Simulation summary

## P4/mmm MnIr(110) on Pm-3m CoGa(111)
r2SCAN+rVV10 results
separation work: 4.49 J/m2
shortest nearest-neighbor distance across the interface: 2.32 angstrom
junction contact potential: 0.37 eV

## Y$_2$Si$_2$O$_7$(110) covered by Rh(001)
r2SCAN+rVV10 results
remark: this method failed a lab check: a work of adhesion's change between two substrates
ideal work of separation (W$_{sep}$): 1.35 J/m2
min(W$_{sep}$, 2γ_metal): 1.35 J/m2
Young's contact angle: 124 deg

## TaSi$_2$(10−11) covered by Sb(0001)
r2SCAN+rVV10 results
ideal work of separation (W$_{sep}$): 1.09 J/m2
Young's contact angle: 0 deg
interfacial separation: 1.85 angstrom

## P6$_3$/mmc V$_2$GaC(0001) deposited on I4$_1$/amd YPO$_4$(110)
r2SCAN+rVV10 results
remark: this method failed a lab check: work of separation
separation work: 1.66 J/m2